At the RPBE on rescaled r²SCAN geometries level, a freestanding 2.23 nm thick membrane with (110) surface orientation, made of NiAl in Pm-3m, #221 (conduction along [001] at 300 K, 11 atomic planes thick) (remark: not checked against measurements) shows a ballistic conductance per width G/W at -0.2 eV relative to the Fermi level of 26.9 G₀/nm, a ballistic conductance per width G/W at -0.1 eV relative to the Fermi level of 26.3 G₀/nm, a ballistic conductance per width G/W at +0.1 eV relative to the Fermi level of 26.2 G₀/nm and a ballistic conductance per width G/W at +0.2 eV relative to the Fermi level of 25.1 G₀/nm.
At the r²SCAN + transition-state theory with r²SCAN vibrations level, silicon-on-rhodium-site plus rhodium monovacancy pair in Rh<sub>2</sub>Si in Pnma, #62 (remark: this method missed its lab check on diffusion in compounds) shows a log10(D<sub>defect</sub>,a / cm² s⁻¹) at 300 °C of -13.3.
According to r²SCAN+rVV10//rev-vdW-DF2, atomic hydrogen adsorbed on the Si-terminated (112) surface of tetragonal MoSi<sub>2</sub> with 12.1 preadsorbed silicon atoms per nm² (surface cell area 1.24 nm²) (remark: the same calculation in rev-vdW-DF2 missed its lab check on clean surfaces; the surface itself rearranges; the layer rearranges into a lower form than its reference) has a formation energy relative to H<sub>2</sub>(g) of -0.82 eV and a coverage-induced change in adsorption energy from the clean surface (positive if weaker) of -0.20 eV.
At the PBEsol + Landauer transport level, the asymmetric 43.2° grain boundary (5 -8 4)/(-10 -2 1) (Σ35) in L12 Al3Sc (remark: the same calculation in r2SCAN missed its lab check on pure metals' clean boundaries; a form of nearly equal energy has another resistance) shows a specific resistance of 1.84 fΩ m², a mean electron reflectance with the (5 -8 4) grain as the incident side of 50.4 %, a mean electron reflectance with the (-10 -2 1) grain as the incident side of 52.3 % and a Landauer conductance divided by cross-sectional area of 0.2794 ×10¹⁵ S/m².
According to HSE06 on r²SCAN geometries, a primary knock-on oxygen atom in HfO<sub>2</sub> (monoclinic baddeleyite structure, axes a < b < c, β = 99°, bonded to 3 Hf, 192-atom cell at 0 K, kicked about 3° off the line of one of its bonds, away from that neighbour, 33° from pointing at a bonded neighbour, 112° from the c axis, on a line that passes 1.0 Å from the O atom 2.3 Å ahead, one trajectory after a recoil of 29.7 eV) (remark: not checked against measurements) has a trajectory's peak potential energy above that of the defect-free crystal of 21.83 eV.
According to r²SCAN with semicore states, an O atom (bonded to 1 In and 3 Zn at 1.96 to 2.21 Å) in amorphous phase of In-Ga-Zn-O with 2:1:2 cation stoichiometry (non-defective cell, melt-quench realization 4) (remark: such values missed their lab check; a learned potential made the glass; the sign means little, as η is near 1) has a C_Q(¹⁷O) of -3.43 MHz.
At the PBE0-D3(BJ)/SMD//B3LYP-D4 level, aqueous Si–N bond cleavage in SiF<sub>3</sub>-N(SiH<sub>3</sub>)<sub>2</sub> (Si3N4 cluster model) by H2O with the assistance of H<sub>3</sub>PO<sub>4</sub> (microsolvated by 3 extra waters, 1 mol/L etchant, associative route, not the most favorable path found) (remark: this method missed its lab check; ωB97M-V's Si-N barriers are far below those from measured etch rates) shows a ΔG‡ at 25 °C (maximum rise in G from the reactants or any prior minimum) of 45.9 kJ mol⁻¹.
According to r²SCAN-D4//ωB97X-D3(BJ), gaseous AuBr3 (name: gold tribromide) (remark: not checked against measurements; an electronic state is unsure) has an IE_v of 9.65 eV.
According to ωB97X-D3(BJ), gaseous AsHCl2 (name: dichloroarsine) has a net atomic charge of arsenic in the Hirshfeld scheme of 0.29 e, a net atomic charge of hydrogen in the Hirshfeld scheme of -0.01 e and a Hirshfeld partial charge on each chlorine atom of -0.14 e.
According to scalar-relativistic CCSD(T), the helium–chlorine neutral-atom pair in isolation (lowest state found, E(AB) − E(A) − E(B)) (remark: not checked against measurements) has a pair interaction energy at an interatomic distance of 0.05 Å of 7008.8 eV, a pair interaction energy at an interatomic distance of 0.07 Å of 4488.0 eV, a pair interaction energy at an interatomic distance of 0.1 Å of 2682.5 eV, a pair interaction energy at an interatomic distance of 0.125 Å of 1892.4 eV, a pair interaction energy at an interatomic distance of 0.15 Å of 1402.4 eV and a pair interaction energy at an interatomic distance of 0.2 Å of 857.9 eV.
According to RPBE//r²SCAN+rVV10, the etch step (*O)2SiF2 + H2S(g) → (*O)SiF2(SH) + *OH (H2S breaking the Si-O back bond; once the site has reacted with 1 HF) on α-cristobalite SiO2(101) with 4.9 single silanols per nm² (1.63 nm² cell) (remark: r2SCAN+rVV10 missed its lab check on barriers; a higher saddle may lie on the way) has a ΔE‡ relative to the adsorbed reactants of 1.90 eV, a transition-state energy relative to the separated reactants of 1.74 eV and an E<sub>a</sub>,rev of 0.81 eV.
At the ωB97X-D3(BJ) level, the transition state for gas-phase ligand exchange between B(CH<sub>3</sub>)<sub>3</sub> and SiH<sub>2</sub>Cl<sub>2</sub> to give BCl(CH<sub>3</sub>)<sub>2</sub> and SiH<sub>2</sub>ClCH<sub>3</sub> (on the S = 0 spin surface) shows a magnitude of the imaginary wavenumber of 125 1/cm, a B–Si bond length (additional bond between the reactants) of 2.32 angstrom, a B-Si MBO (additional reactant–reactant bond) of 0.23 and a Hirshfeld fragment charge (first reactant) of 0.00 e.